{"formula": "W5NbMo2", "sg": "#65", "xc": "DFT-PBEsol", "energy of formation [eV per atom]": 0.0}
{"formula": "TaHf2Se4Te2", "sg": "#12", "xc": "r²SCAN+D3(BJ)", "shortest distance from Se to its first shell of neighbours [Å]": 2.622, "longest distance from Se to its first shell of neighbours [Å]": 2.699}